HISS run on C interstitial (C_i) near the interface, nitrided SiO2 on 4H-SiC polar faces, 0.6 Å into the amorphous SiO2 from interface 2, the C face, (000-1), of 4H-SiC against nitrided SiO2, bonded to 1 C + 3 Si at charge +2, bonded to 1 C + 2 Si at charge -4 (remark: one site in one model; one charge is only metastable; includes a wider rearrangement of the stack; its rebonding leaves an atom further out short of a bond; the defect moves or rebonds away from this site; not converged with the cell's size; the same calculation in HSE06 missed its lab check) finished: (-1/-3) charge transition level above the VBM of 4H-SiC = 3.98 eV, (-2/-3) charge transition level above the VBM of 4H-SiC = 3.80 eV, (-3/-4) charge transition level above the VBM of 4H-SiC = 4.86 eV